ordered W$_{0.5}$Mo$_{0.5}$ (space group #227) was studied in MS2, where its total magnetic moment per atom equals 0.00 μB/atom.